Computed values

When interstitial Mg in Mo2N (space group I41/amd) is calculated with PBEsol on r2SCAN geometries (remark: not checked against measurements; the host's order may not be its lowest; the perfect host can distort, which makes this less sure), the solution energy (against bulk Mg) is 5.90 eV.
We ran HSE on the Si_Se defect in ordered GeSe0.25S0.75 (space group P-1) (alloy with an ordered atomic arrangement) and found that its distance from the Si atom to its nearest neighbour, Ge (charge 0) is 2.45 Å, its displacement of the Si atom from the lattice site (charge 0) is 0.26 Å, its distance from the Si atom to its nearest neighbour, Ge (charge -1) is 2.44 Å, its displacement of the Si atom from the lattice site (charge -1) is 0.11 Å, its distance from the Si atom to its nearest neighbour, Ge (charge -2) is 2.45 Å and its displacement of the Si atom from the lattice site (charge -2) is 0.07 Å.
We ran r2SCAN+rVV10//rev-vdW-DF2 on Mo(N(CH3)2)4 adsorbed on Si-terminated tetragonal MoSi2(112) precovered with 1.2 N(CH3)2 per nm² (1.65 nm² cell) (remark: the same calculation in rev-vdW-DF2 missed its lab check on clean surfaces) and found that its adsorption energy (negative if bound) is -3.45 eV.
We ran r²SCAN on the Be_Ga defect in ordered Ga0.25Al0.75P (space group P-43m) (alloy with an ordered atomic arrangement) and found that its distance from the Be atom to its nearest neighbour, P (charge -1) is 2.23 Å and its displacement of the Be atom from the lattice site (charge -1) is 0.00 Å.
We ran PBE0-D3(BJ)/SMD//B3LYP-D4 on the aqueous SiH2(GeH3)-GeH3 + F⁻ reaction (Si–Ge cleavage, SiGe cluster model) (1 M etchant, 4 more waters treated explicitly, associative channel) (remark: this method missed its lab check) and found that its Gibbs energy of the product complex relative to the separated reactants (25 °C) is 4.3 kJ/mol.
When InN (P63mc) with S on 6.25% of the N sites (2.0×10²¹ cm⁻³) (periodic array of neutral dopants, at the undoped r2SCAN lattice, no spin-orbit coupling) is calculated with TASK on r2SCAN geometries (remark: not checked against measurements), the band velocity relative to the undoped band's (corrected for the array's band folding, at the Fermi surface) is 0.99, the spectral weight kept by the unfolded band (at the Fermi surface) is 91 %, the share of the band on S (at the Fermi surface) is 1.7 % and the share of the band on the replaced atom before doping (at the Fermi surface) is 3.9 %.
When a free-standing 0.92 nm diameter [110] nanowire of Pt2Si (space group I4/mmm) (24 atoms per repeat, as Pt16Si8) is calculated with PBEsol + non-self-consistent spin-orbit coupling on rescaled r2SCAN geometries, the density of states at the Fermi level (broadened, with the Fermi level inside its gap) is 0.233 states/(eV atom).
When an ordered monolayer of the phosphonic acid C7H9O3P (R-PO(OH)2 → RPO3H* + ½ H2, R = benzyl) on bare NiAl(110) (4.33 molecules per nm², 2 per cell) is calculated with r2SCAN+rVV10 on rev-vdW-DF2 geometries (remark: not checked against measurements), the reaction energy per molecule (from the uncoated surface and the gas, negative if favourable) is -2.70 eV and the work function of the uncoated surface is 4.86 eV.